Computed values

formula, symmetry, functional, remark, ΔHf [eV/atom], experiment
BaAu2SiSe4, I222, DFT (PBEsol), -, -0.72, -
nickel pyrovanadate (Ni2V2O7), #12, r2SCAN+rVV10, doubtful: it includes the strain energy of another functional's geometry, -2.05, -
zirconium(IV) sulfide (ZrS2), #227, hybrid DFT (HSE06), -, -1.74, "ZrS2 (hexagonal, P-3m1): formation enthalpy -577.4 kJ/mol (298 K)"
cobalt distannide (CoSn2), #140, PET-OMat-S (machine-learned potential), -, -0.07, -